With linear response in r2SCAN, we obtain for CaTi2N3 (P-3m1, #164) (spin-orbit: if heavy) an electron-phonon coupling λ of 0.79.